CaIr4Zn8 (space group I4/mmm), neutral vacant Zn site (next to 4 Ir and 6 Zn), 26-atom cell, chemical potentials of the pure elements; PET-OMAD-S (machine-learned potential); E_form 1.87 eV
Na3HgF6 (space group R3), neutral Na vacancy (site 1 of 3), 30-atom cell, from the pure elements; HSE (remark: doubtful: it includes the strain energy of another functional's geometry); E_form 6.37 eV
Ge5Si7 (space group Pm), neutral vacant Ge site (site 2 of 5), supercell of 24 atoms, under silicon-rich conditions; GGA-PBEsol; E_form 2.58 eV
PtSeTe (space group P21/m), neutral Pt-on-Te antisite, 24-atom cell, from the pure elements; LDA (remark: doubtful: it includes the strain energy of another functional's geometry); E_form 1.33 eV
MgZn3O4 (space group Cmmm), neutral vacant O site (next to 1 Mg and 5 Zn), 32-atom cell, chemical potentials of the pure elements; GGA-PBEsol; E_form 4.43 eV
Ti2Cl3Br3 (space group P-62m), neutral vacant Br site, 24-atom cell, chemical potentials of the pure elements; rev-vdW-DF2; E_form 3.00 eV
Pd2AuSn (space group P4/mmm), neutral interstitial O atom, 32-atom cell, chemical potentials of the pure elements; HSE (remark: doubtful: it includes the strain energy of another functional's geometry); E_form 0.31 eV
Mg3GeSi4N8 (space group C2), neutral Mg vacancy (site 2 of 2), 32-atom cell, from the pure elements; MACE-MPA-0 (machine-learned potential); E_form 2.15 eV
SrMgIrGe2 (space group I-4m2), neutral native Ge interstitial, 25-atom cell, chemical potentials of the pure elements; HSE (remark: doubtful: it includes the strain energy of another functional's geometry); E_form 1.34 eV
Ti3Se5 (space group P-1), neutral vacant Ti site (site 3 of 4), supercell of 32 atoms, under titanium-rich conditions; HSE (remark: doubtful: it includes the strain energy of another functional's geometry); E_form 3.43 eV
MgYGaS4 (space group Imma), neutral Mg-on-Ga antisite, 28-atom cell, from the pure elements; HSE (remark: doubtful: it includes the strain energy of another functional's geometry); E_form 0.25 eV
Na2MgZrSe4 (space group P2/m), neutral Mg vacancy, 32-atom cell, from the pure elements; r²SCAN; E_form 5.07 eV
MgHf2Ga9 (space group P4/mmm), neutral Ga-on-Hf antisite, 24-atom cell, from the pure elements; PET-OMAD-S (machine-learned potential); E_form 1.87 eV
InGa6As7 (space group R3), neutral interstitial Cu atom, 28-atom cell, chemical potentials of the pure elements; HSE (remark: doubtful: it includes the strain energy of another functional's geometry); E_form 2.23 eV
Mg2Pt5Au (space group Pbam), neutral vacant Au site, 32-atom cell, chemical potentials of the pure elements; r²SCAN; E_form 1.34 eV
manganese tetrachloride (MnCl4) (space group C2/c), neutral native Cl interstitial, supercell of 30 atoms, under manganese-rich conditions; SevenNet-0 (machine-learned potential) (remark: doubtful: it includes the strain energy of another functional's geometry); E_form 1.92 eV